Calculated properties

crystal, space group, case, method, remark, result
LaYCuO4, Aem2, +1.2% biaxial strain in the (010) plane, MACE-MPA-0 (machine-learned potential), -, V/N 13.5 Å³ per atom
tetragonal lithium cobalt selenide (Li2CoSe2), P-4m2, -, DFT (PBEsol), not the ground state, V/N 18.9 Å³ per atom
trigonal GeBi4Te7, P-3m1, -, GFN1-xTB (tight binding), -, V/N 28.9 Å³ per atom
orthorhombic In2AlNAs2, Imm2, -, DFT-LDA, -, V/N 20.6 Å³ per atom
rhombohedral intermetallic MgY4ScIr2, R-3m, -, optB88-vdW, -, electronic DOS in a window of about ±0.2 eV centered on the Fermi energy 0.825 states/eV per atom
orthorhombic ruthenium palladium germanide (RuPdGe2), Pmc2_1, -, DFT (PBEsol), -, V/N 15.0 Å³ per atom
hexagonal magnesium zinc oxide (MgZn2O3), P6_3mc, at 12 GPa, PW91, -, CBM effective mass 0.24 m_e
cubic gold indium antimonide (Au4InSb), F-43m, -, DFT (PBE), -, V/N 21.1 Å³ per atom
tetragonal lithium bismuth selenide (LiBiSe2), P4mm, -, DFT (r2SCAN), doubtful: it includes the strain energy of another functional's geometry, formation energy from the elements -0.75 eV/atom
CSi5N8, F-43m, -, hybrid DFT (HSE06), -, computed direct band gap 3.355 eV
1T-SnSe2, -, -2.25% axial strain in the [0001] direction, PBE+D3(BJ), -, energy difference ΔE with respect to the unstrained lattice 1.158 meV per atom; stress along the uniaxial loading direction (positive for tension) -0.631 GPa
monoclinic SnSi3C2Ge2, Pm, at 20 GPa, DFT (PBEsol), -, electronic DOS in a window of about ±0.2 eV centered on the Fermi energy 0.210 states/eV per atom